Simulation summary

Sr2ZnNSb in P21/m, Cd substituting for Zn, 1 in 8 / LDA (remark: doubtful: it includes the strain energy of another functional's geometry) / substitution energy 0.6 eV
YB in R3̄m, Ga incorporated on the B sublattice (Ga_B), 1 in 14 / PET-MAD-S 1.6 (machine-learned potential) / substitution energy 0.7 eV
YSc₂O₄ in Cmcm, N incorporated on the O sublattice (N_O) (next to 2 Sc and 2 Y), 1 in 24 / HSE06 / substitution energy 2.2 eV
Ge2Sb4SeTe7 in Pm, I substituting for Te (site 2 of 7), 1 in 14 / r2SCAN+rVV10 / substitution energy 0.2 eV
ordered Hf₀.₇₅Zr₀.₂₅O₂ in I4̄2m, Bi incorporated on the Zr sublattice (Bi_Zr), 1 in 5 / r2SCAN / substitution energy 8.8 eV
Ti₄RuNi₃Si₄ in Pm, Bi incorporated on the Si sublattice (Bi_Si) (site 4 of 4), 1 in 8 / r2SCAN / substitution energy 2.5 eV
Ag4HgGe2S7 in Cc, Ga substituting for Ge (site 1 of 2), 1 in 4 / HSE06 / substitution energy 0.2 eV
ordered WS₀.₅Se₁.₅ in P3m1, Cr incorporated on the W sublattice (Cr_W) (site 4 of 4), 1 in 12 / rVV10 / substitution energy 0.3 eV